DFT results

With HSE06 + SOC, we obtain for holes in trigonal YAlTeO₆ (P3̄1c) a maximum power factor per unit relaxation time (PF/τ) at room temperature of 20 ×10¹⁰ W/(m K² s), a maximum power factor per unit relaxation time (PF/τ) at 600 K of 29 ×10¹⁰ W/(m K² s) and a maximum power factor per unit relaxation time (PF/τ) at 900 K of 32 ×10¹⁰ W/(m K² s).
Calculations on holes in orthorhombic magnesium orthogermanate (Pnma) with HSE06 + SOC yield a maximum power factor per unit relaxation time (PF/τ) at 900 K of 33 ×10¹⁰ W/(m K² s).
Calculations on electrons in the conduction band of orthorhombic Li₂La₂Si₃ (Cmcm) with r²SCAN + SOC (remark: The undoped crystal's own electrons and holes change the coefficient by 10 μV/K or more up to 10²⁰ per cm³ at 300 K, up to 10²¹ at 600 K and up to 10²¹ at 900 K, and the second set's often at heavier doping and lower temperature too. Those values hang on the overlap, and on giving electrons and holes the same relaxation time. r2SCAN can close a real gap) yield a maximum power factor per unit relaxation time (PF/τ) at room temperature of 6.7 ×10¹⁰ W/(m K² s).
Calculations on holes in trigonal BiScTeO₆ (P3̄1c) with HSE06 + SOC yield a maximum power factor per unit relaxation time (PF/τ) at room temperature of 6.6 ×10¹⁰ W/(m K² s).
Calculations on holes in triclinic Na₃H₅Se₄O₁₆ (P1̄) with r²SCAN + SOC (remark: The holes are so heavy that they may hop rather than move in bands, which the calculation assumes) yield a maximum power factor per unit relaxation time (PF/τ) at 600 K of 4.9 ×10¹⁰ W/(m K² s) and a maximum power factor per unit relaxation time (PF/τ) at 900 K of 4.9 ×10¹⁰ W/(m K² s).
With r²SCAN + SOC, we obtain for holes in tetragonal Bi₃O₂S₃ (I4/mmm) (remark: The undoped crystal's own electrons and holes change the coefficient by 10 μV/K or more up to 10¹⁹ per cm³ at 300 K, up to 10²⁰ at 600 K and up to 10²¹ at 900 K, and the second set's often at heavier doping and lower temperature too. Those values, of which some even have their sign reversed, hang on the gap, and on giving electrons and holes the same relaxation time. r2SCAN usually makes a gap too narrow. HSE06 gives these bands a gap of 0.36 eV) a maximum power factor per unit relaxation time (PF/τ) at room temperature of 22 ×10¹⁰ W/(m K² s), a maximum power factor per unit relaxation time (PF/τ) at 600 K of 36 ×10¹⁰ W/(m K² s) and a maximum power factor per unit relaxation time (PF/τ) at 900 K of 39 ×10¹⁰ W/(m K² s).
Calculations on holes in hexagonal lutetium scandate (P6₃/mmc) with HSE06 + SOC yield a maximum power factor per unit relaxation time (PF/τ) at room temperature of 14 ×10¹⁰ W/(m K² s), a maximum power factor per unit relaxation time (PF/τ) at 600 K of 41 ×10¹⁰ W/(m K² s) and a maximum power factor per unit relaxation time (PF/τ) at 900 K of 60 ×10¹⁰ W/(m K² s).
With HSE06 + SOC, we obtain for holes in BiSb3Te6 (Cm) a maximum power factor per unit relaxation time (PF/τ) at 900 K of 54 ×10¹⁰ W/(m K² s).